compound  symmetry  method  result
ZrCoPdZn  F-43m  DFT-r2SCAN  unscreened plasma energy of the conduction electrons 3.69 eV; first (lowest) plasmon energy 14.23 eV; total solar absorptance of an opaque surface 45 %; daylight transmittance of a 10 nm film 25 %; mean interband ε″ (800–2500 nm) 31
Pd4Ti5P4  I4/m  DFT-r2SCAN  unscreened plasma energy of the conduction electrons 2.47 eV; lowest of the three principal unscreened plasma energies 2.38 eV; first (lowest) plasmon energy 18.92 eV; −Re(ε)/Im(ε) at a wavelength of 633 nm 0.01; total solar absorptance of an opaque surface 45 %; daylight transmittance of a 10 nm film 25 %
RhSr2As  Amm2  r²SCAN+rVV10  unscreened plasma energy of the conduction electrons 2.00 eV; lowest of the three principal unscreened plasma energies 1.02 eV; first (lowest) plasmon energy 12.06 eV; total solar absorptance of an opaque surface 57 %; daylight transmittance of a 10 nm film 31 %; width of the photon-energy range with hyperbolic dispersion 0.07 eV
Zn4YSr  P6/mmm  DFT-r2SCAN  unscreened plasma energy of the conduction electrons 3.97 eV; lowest of the three principal unscreened plasma energies 2.78 eV; first (lowest) plasmon energy 11.88 eV; −Re(ε)/Im(ε) at a wavelength of 633 nm 0.34; total solar absorptance of an opaque surface 43 %; daylight transmittance of a 10 nm film 37 %
Ga4RhSr  Cmcm  DFT-r2SCAN  unscreened plasma energy of the conduction electrons 4.65 eV; lowest of the three principal unscreened plasma energies 3.90 eV; first (lowest) plasmon energy 13.45 eV; −Re(ε)/Im(ε) at a wavelength of 633 nm 0.61; total solar absorptance of an opaque surface 30 %; daylight transmittance of a 10 nm film 24 %
Sn2Pd2ZrSc  R3m  DFT-r2SCAN  unscreened plasma energy of the conduction electrons 2.81 eV; lowest of the three principal unscreened plasma energies 2.42 eV; first (lowest) plasmon energy 13.68 eV; total solar absorptance of an opaque surface 57 %; daylight transmittance of a 10 nm film 25 %; width of the photon-energy range with hyperbolic dispersion 0.00 eV
Ru2FeZrC  P4/mmm  DFT-r2SCAN  unscreened plasma energy of the conduction electrons 3.54 eV; lowest of the three principal unscreened plasma energies 2.99 eV; first (lowest) plasmon energy 11.74 eV; total solar absorptance of an opaque surface 47 %; daylight transmittance of a 10 nm film 15 %; width of the photon-energy range with hyperbolic dispersion 0.00 eV
PtSr4AsO  I4mm  r²SCAN+rVV10  unscreened plasma energy of the conduction electrons 2.21 eV; lowest of the three principal unscreened plasma energies 0.44 eV; first (lowest) plasmon energy 7.04 eV; interband transition threshold 0.33 eV; total solar absorptance of an opaque surface 70 %; daylight transmittance of a 10 nm film 53 %
Sc2Y3S7  C2/m  DFT-r2SCAN  unscreened plasma energy of the conduction electrons 2.02 eV; lowest of the three principal unscreened plasma energies 0.72 eV; first (lowest) plasmon energy 1.15 eV; interband transition threshold 0.73 eV; extent of the optically clear region above the plasmon energy 0.00 eV; total solar absorptance of an opaque surface 76 %
GaZn2LaGe  Imm2  DFT-r2SCAN  unscreened plasma energy of the conduction electrons 3.52 eV; lowest of the three principal unscreened plasma energies 2.48 eV; first (lowest) plasmon energy 13.23 eV; total solar absorptance of an opaque surface 39 %; daylight transmittance of a 10 nm film 19 %; width of the photon-energy range with hyperbolic dispersion 0.00 eV
InCuMg3  C2/m  DFT-r2SCAN  unscreened plasma energy of the conduction electrons 6.16 eV; lowest of the three principal unscreened plasma energies 5.25 eV; first (lowest) plasmon energy 11.46 eV; −Re(ε)/Im(ε) at a wavelength of 633 nm 0.30; total solar absorptance of an opaque surface 26 %; daylight transmittance of a 10 nm film 13 %
Sn6AsTe3S2  C2/m  r²SCAN+rVV10  unscreened plasma energy of the conduction electrons 3.64 eV; lowest of the three principal unscreened plasma energies 3.45 eV; first (lowest) plasmon energy 15.43 eV; −Re(ε)/Im(ε) at a wavelength of 633 nm 0.12; total solar absorptance of an opaque surface 37 %; daylight transmittance of a 10 nm film 10 %
Zn4CuHf  P4/mmm  DFT-r2SCAN  unscreened plasma energy of the conduction electrons 6.18 eV; lowest of the three principal unscreened plasma energies 4.63 eV; first (lowest) plasmon energy 14.75 eV; −Re(ε)/Im(ε) at a wavelength of 633 nm 0.38; total solar absorptance of an opaque surface 34 %; daylight transmittance of a 10 nm film 27 %
Sc2Pt3Cu3  Pmmm  DFT-r2SCAN  unscreened plasma energy of the conduction electrons 4.22 eV; lowest of the three principal unscreened plasma energies 3.82 eV; first (lowest) plasmon energy 12.68 eV; total solar absorptance of an opaque surface 42 %; daylight transmittance of a 10 nm film 18 %; width of the photon-energy range with hyperbolic dispersion 0.00 eV
Ga3IrSr2  P63/mmc  DFT-r2SCAN  unscreened plasma energy of the conduction electrons 3.54 eV; lowest of the three principal unscreened plasma energies 2.94 eV; first (lowest) plasmon energy 13.08 eV; total solar absorptance of an opaque surface 47 %; daylight transmittance of a 10 nm film 25 %; width of the photon-energy range with hyperbolic dispersion 0.00 eV
Y6SiAs2Te3  C2/m  r²SCAN+rVV10  unscreened plasma energy of the conduction electrons 3.72 eV; lowest of the three principal unscreened plasma energies 3.07 eV; first (lowest) plasmon energy 15.93 eV; total solar absorptance of an opaque surface 63 %; daylight transmittance of a 10 nm film 48 %; width of the photon-energy range with hyperbolic dispersion 0.17 eV
AuInBi  C2/m  r²SCAN+rVV10  unscreened plasma energy of the conduction electrons 5.80 eV; lowest of the three principal unscreened plasma energies 4.73 eV; first (lowest) plasmon energy 12.16 eV; −Re(ε)/Im(ε) at a wavelength of 633 nm 0.91; total solar absorptance of an opaque surface 25 %; daylight transmittance of a 10 nm film 19 %
Y2Al2SnSi  Amm2  DFT-r2SCAN  unscreened plasma energy of the conduction electrons 3.98 eV; lowest of the three principal unscreened plasma energies 3.11 eV; first (lowest) plasmon energy 14.77 eV; total solar absorptance of an opaque surface 44 %; daylight transmittance of a 10 nm film 19 %; width of the photon-energy range with hyperbolic dispersion 0.00 eV
Ti4Ir5In  P4/mmm  DFT-r2SCAN  unscreened plasma energy of the conduction electrons 4.70 eV; lowest of the three principal unscreened plasma energies 1.17 eV; first (lowest) plasmon energy 12.51 eV; total solar absorptance of an opaque surface 44 %; daylight transmittance of a 10 nm film 20 %; width of the photon-energy range with hyperbolic dispersion 0.00 eV
Rh6FeNb  P4/mmm  DFT-r2SCAN  unscreened plasma energy of the conduction electrons 5.39 eV; lowest of the three principal unscreened plasma energies 5.14 eV; first (lowest) plasmon energy 9.64 eV; −Re(ε)/Im(ε) at a wavelength of 633 nm 0.10; total solar absorptance of an opaque surface 30 %; daylight transmittance of a 10 nm film 9 %
RuY2LaCa  P4/mmm  DFT-r2SCAN  unscreened plasma energy of the conduction electrons 2.92 eV; lowest of the three principal unscreened plasma energies 2.66 eV; first (lowest) plasmon energy 10.57 eV; −Re(ε)/Im(ε) at a wavelength of 633 nm 0.26; total solar absorptance of an opaque surface 43 %; daylight transmittance of a 10 nm film 34 %
Pt2YSrAs2  P63/mmc  DFT-r2SCAN  unscreened plasma energy of the conduction electrons 3.89 eV; lowest of the three principal unscreened plasma energies 1.41 eV; first (lowest) plasmon energy 14.18 eV; −Re(ε)/Im(ε) at a wavelength of 633 nm 0.12; total solar absorptance of an opaque surface 52 %; daylight transmittance of a 10 nm film 47 %
La6Ag5Ga  Immm  DFT-r2SCAN  unscreened plasma energy of the conduction electrons 3.04 eV; lowest of the three principal unscreened plasma energies 2.84 eV; first (lowest) plasmon energy 11.11 eV; −Re(ε)/Im(ε) at a wavelength of 633 nm 0.37; total solar absorptance of an opaque surface 41 %; daylight transmittance of a 10 nm film 34 %
RhLaTe  P3m1  DFT-r2SCAN  unscreened plasma energy of the conduction electrons 2.00 eV; lowest of the three principal unscreened plasma energies 1.78 eV; first (lowest) plasmon energy 13.60 eV; total solar absorptance of an opaque surface 54 %; daylight transmittance of a 10 nm film 33 %; width of the photon-energy range with hyperbolic dispersion 0.00 eV